r2SCAN+rVV10//rev-vdW-DF2 run on the reaction Rh(cyclo[CCH2CH2CHCHCH2CH2CH])(acac)* → Rh(acac)* + cyclo[CCH2CH2CHCHCH2CH2CH]* on Rh(100), acac: acetylacetonate (remark: this method puts whole depositions too far uphill) finished: reaction energy (each species adsorbed separately) = 0.21 eV
optB88-vdW//rev-vdW-DF2 run on SiF2CH3* dissociation to SiFCH3* and F* on Mo/Si-terminated t-MoSi2(110) (remark: not checked against measurements) finished: reaction energy (each species adsorbed separately) = 0.57 eV